DFT results

r²SCAN predicts that tetragonal TiTa3C4 (100) (I4/mmm) (slab thickness = 4.4 Å) has a vacuum work function of 3.23 eV.